Crystal; Space group; System; Functional; Electronic density of states near the Fermi level (within about 0.4 eV) [states/eV per atom]
InPd4Sc2Y; R-3m, #166; substitutional Hf on the Y site, 1 in 4; HSE06; 0.451
AlAs3In5N3; P31m, #157; -; r2SCAN; 0.189